Simulation summary

ordered In0.5Al0.5P0.5As0.5 (Cm, no. 8)
functional: sX-LDA
calculated band gap: 1.43 eV

Heusler ScNi2Ga, (110) face, thickness t = 6.3 Å
functional: HSE
calculated band gap: 0.00 eV

Ti3Te, (111)-oriented slab, roughly 7 Å in thickness, outermost Ti sites occupied by Sn
functional: MS1
calculated band gap: 0.00 eV

MgZn2S3 (Cmc2_1, no. 36), (100) face, thickness t = 17.4 Å
functional: PBEsol+U
calculated band gap: 2.85 eV

V4ZnAlC2 (P-6m2, no. 187), (11-20) face, thickness t = 5.8 Å
functional: GGA-PBEsol
calculated band gap: 0.00 eV

ScZr4Co5 (P4/mmm, no. 123), (101) face, thickness t = 9.2 Å
functional: HSE
calculated band gap: 0.00 eV

MAX-phase Hf2AlC
functional: r²SCAN
calculated band gap: 0.00 eV

Au3Cu, (0001)-oriented slab, ~12 Å thick ({0001} of the parent hexagonal lattice), outermost Au replaced by Zn
functional: vdW-DF-cx
calculated band gap: 0.00 eV

V2MoCr (Fm-3m, no. 225)
functional: r²SCAN
calculated band gap: 0.00 eV

SrAuCuGe2 (I-4m2, no. 119)
functional: GGA-PBEsol
calculated band gap: 0.00 eV

ordered Sc0.5In0.25Al0.25N (P4/mmm, no. 123), (110) face, thickness t = 11.1 Å
functional: HSE12
calculated band gap: 1.85 eV

PtHg, (110)-oriented slab, thickness: approx. 8 Å
functional: GGA-PBEsol
calculated band gap: 0.00 eV